Simulation summary

rev-vdW-DF2 predicts that the reaction ScI3* + AlCl2* → AlCl2I* + ScI2* on Al/Sc-terminated Al3Sc(111) (remark: the barrier may be too low, as DFT didn't follow the whole path) has a length of the breaking Sc-I bond in the transition state of 3.66 Å, an iodine-aluminum distance in the activated complex (bond being formed) of 2.76 Å, a magnitude of the TS imaginary frequency with the slab atoms held fixed of 30 cm^-1, a Q_ads^TS (Bader, net) of -0.82 e and a change in forward activation energy on including zero-point energy of -0.01 eV.